Calculated properties

LaIr3Ge2 in P6/mmm, r2SCAN structure; r2SCAN meta-GGA; ρλ along the a axis at constant λ 39.0 ×10⁻¹⁶ Ω m²; ρ₀λ product along c (constant mean free path approximation) 7.88 ×10⁻¹⁶ Ω m²; ρ×λ figure of merit (constant mean free path, from the isotropic average of the conductivity tensor) 16.8 ×10⁻¹⁶ Ω m²
SrZn11 in I41/amd, r2SCAN structure; r2SCAN meta-GGA; ρλ along the a axis at constant λ 22.9 ×10⁻¹⁶ Ω m²; ρ₀λ product along c (constant mean free path approximation) 27.0 ×10⁻¹⁶ Ω m²; ρ×λ figure of merit (constant mean free path, from the isotropic average of the conductivity tensor) 24.1 ×10⁻¹⁶ Ω m²
PtBaSb in P-6m2, hexagonal, r2SCAN structure; LAK (remark: without dispersion, so weakly bound layers or chains may lie too far apart); ρλ along the a axis at constant λ 13.4 ×10⁻¹⁶ Ω m²; ρ₀λ product along c (constant mean free path approximation) 64.5 ×10⁻¹⁶ Ω m²; ρ×λ figure of merit (constant mean free path, from the isotropic average of the conductivity tensor) 18.2 ×10⁻¹⁶ Ω m²
LiB in P6$_3$/mmc, hexagonal, r2SCAN structure; LAK (remark: the lattice has imaginary phonons at 295 K in one or more functionals); ρλ along the a axis at constant λ 65.8 ×10⁻¹⁶ Ω m²; ρ₀λ product along c (constant mean free path approximation) 7.15 ×10⁻¹⁶ Ω m²; ρ×λ figure of merit (constant mean free path, from the isotropic average of the conductivity tensor) 17.6 ×10⁻¹⁶ Ω m²